formula & symmetry & functional & computed band gap in GLLB-SC [eV] \\
\hline
Cs₂AgTaS₄ & Fddd, No. 70 & GLLB-SC & 4.15 \\
Ca₅Ga₂As₆ & Pbam, No. 55 & GLLB-SC & 0.62 \\